Simulation summary

HSE06 on r2SCAN geometries gives an In atom (bonded to 6 O; to 5 O without the defect; 2.49 Å from the defect) at two interstitial H from a split H2 (charge 0; as one H on metal and a hydroxyl; the metals nearest to either H are In at 1.9 Å, In at 2.4 Å, Ga at 2.4 Å, In at 2.5 Å and In at 2.9 Å) in amorphous oxide of In and Ga in the atomic ratio 3:1 (remark: such values missed their lab check, which had only other elements; a learned potential made the glass) a quadrupole coupling C_Q of ¹¹⁵In of -159 MHz.
RPBE//r2SCAN+rVV10 predicts that initially bare Rh(111), after adsorbing 12.1 Br per nm² (0.75 nm² cell) (remark: a rebuilt layer, which a real surface needn't reach; r2SCAN+rVV10 missed its lab check on level shifts; r2SCAN+rVV10's magnetism here may be an artefact) has a work function of 6.27 eV and a change in work function from the unmodified surface of 1.28 eV.
rev-vdW-DF2 predicts that an ordered monolayer of the phosphonic acid C6H7O3P (R-PO(OH)2 → RPO3H* + ½ H2, R = phenyl) on bare CoSi2(111), ending in a Si-Co-Si trilayer (coverage 4.1 molecules nm⁻², 2 per surface cell) (remark: not checked against measurements; a proton has passed between the heads, so the equation gives their average form; includes a rearrangement of the surface) has a reaction energy per molecule (from the uncoated surface and the gas, negative if favourable) of -2.37 eV and a reaction energy per area (from the uncoated surface and the gas, negative if favourable) of -9.7 eV/nm².
PBEsol ΔSCF on r2SCAN+rVV10 geometries gives a C atom (bonded to H, 2 C and Hf) of intact adsorbed HfCp(NMe2)3 on hydroxylated wurtzite ZnO(0001), with 5.6 bridging OH per nm² (coverage 0.92 per nm²) (remark: not checked against measurements; the slab has an unscreened polarization field; partly dissociated, with a bond stretched by over 18%; a bond of the surface opens) a core-level C 1s binding-energy shift (relative to C bonded to H, 2 C and Hf in gaseous HfCp(NMe2)3) of -3.48 eV.
RPBE//r2SCAN+rVV10 predicts that the etch reaction ScF3(s) + 2 CH3CN(g) → ScF3(CH3CN)2(g) of ScF3(s) [Pm-3m] (remark: only r2SCAN+rVV10 has a lab check's verdict) has an overall reaction energy per atom removed of 1.06 eV.
r2SCAN+rVV10 with PBEsol's Born charges and ε∞ gives perovskite-phase SrTiO3 with Ba occupying 4 of the Sr sites in 8 formula units (one quasi-random cell, (111) film at 0% biaxial strain, space group Cc, pseudocubic axes a ≤ b ≤ c, single domain at 0 K and fixed strain) (remark: this method missed its lab check; for one orientation of the dopants; seems to include a switch that may be irreversible; the cell is polar, so this may be a frozen ferroelectric's response; omits the quantum motion that keeps real SrTiO3 non-polar) a permittivity between fields of ±1 MV/cm (normal to the film) of 393, a polarization induced by 1 MV/cm (normal to the film, in the stiffer sense) of 24.24 μC/cm² and an energy density stored at 1 MV/cm (normal to the film, in the stiffer sense) of 3.48 J/cm³.
CCSD(T)//ωB97X-D3(BJ) gives the gas-phase ion-pair formation e⁻ + PtMe3(NH2) → PtMe3⁺ + NH2⁻ + e⁻ (remark: not checked against measurements) a thermochemical threshold energy at 0 K of 8.43 eV.
DFT (r2SCAN) predicts that a Ga atom (bonded to 4 O and 1 H; to 4 O without the defect; 1.97 Å from the defect) at interstitial H (charge -1; as H on metal; nearest metals Ga at 1.9 Å, Ga at 2.0 Å, In at 2.0 Å, Zn at 2.6 Å and In at 3.3 Å) in amorphous In-Ga-Zn oxide (In:Ga:Zn = 2:3:1) (remark: such values missed their lab check; a learned potential made the glass; usually not the lowest form at this charge) has a quadrupole coupling C_Q of ⁷¹Ga of 24.4 MHz and a field-gradient asymmetry η of 0.52.